Formula & Method & Remark & Distance to the closest Re atom at the energetically most favorable site [Å] & Vertical distance above the outermost atom of the clean surface, at the minimum-energy site [Å] & Bader charge at the preferred adsorption site [e] & Unsigned Hirshfeld spin moment of the adatom in its ground-state adsorption site [Bohr magnetons] & ΔE(hcp − fcc) [eV] \\
\hline
tungsten adatom on rhenium (0001) & r2SCAN+rVV10 & - & 2.42 & 1.86 & 0.21 & 0.00 & -0.213 \\
Mo on Ru(0001)-supported pseudomorphic bilayer Re (one adatom) & r2SCAN+rVV10 & the added element's arrangement is assumed & 2.42 & 1.91 & 0.28 & 0.00 & -0.308 \\